DFT results

DFT (r2SCAN) predicts that Bi2ScTiO6 [R3] (remark: doubtful: it includes the strain energy of another functional's geometry) has an energy of mixing from BiScO3 and BiTiO3 in the R3c structure of 15.80 meV/atom.